Simulation summary

formula, space group, system, theory, remark, result, observed
cubic LaAlO3, Pm-3m, +2.4% biaxial strain in the (111) plane, rSCAN, doubtful, hole effective mass m_h* harmonically averaged over directions 0.937 m_0, -
ordered LaTa0.5Nb0.5O4, P2, +0.5% uniaxial strain along [001], DFT (PBEsol), -, hole effective mass m_h* harmonically averaged over directions 1.884 m_0; strain energy 0.154 meV per atom; uniaxial normal stress (compression negative) 0.907 GPa, -
Ag4TiS4 (silver titanium sulfide), I-42m, -, optB88-vdW, -, hole effective mass m_h* harmonically averaged over directions 1.277 m_0, -
MnBiS2Cl, C2/m, +3% biaxial strain in the (001) plane, BLYP+U, doubtful, hole effective mass m_h* harmonically averaged over directions 0.710 m_0, -
HgZn2S3 (mercury zinc sulfide), P3m1, "+1% biaxial strain in the (0001) plane, other dimensions held", DFT (PBEsol), -, "hole effective mass m_h* harmonically averaged over directions 0.285 m_0; strain energy 1.724 meV per atom; average in-plane normal stress (+ tensile, − compressive) 1.453 GPa", -
21R-SiC, -, +4.5% uniaxial strain along [0001], DFT (PBEsol), -, hole effective mass m_h* harmonically averaged over directions 0.674 m_0; strain energy 32.73 meV per atom; uniaxial normal stress (compression negative) 21.93 GPa, "unstrained SiC (α, P63mc): hole mass = 1 m_e (weighted average)"
W3MoS8, Imm2, +2% uniaxial strain along [100], PBE+D3(BJ), -, hole effective mass m_h* harmonically averaged over directions 0.630 m_0; strain energy 4.683 meV per atom; uniaxial normal stress (compression negative) 4.340 GPa, -
MgSnGe2O7, C2, -, DFT (LDA), doubtful, hole effective mass m_h* harmonically averaged over directions 3.100 m_0, -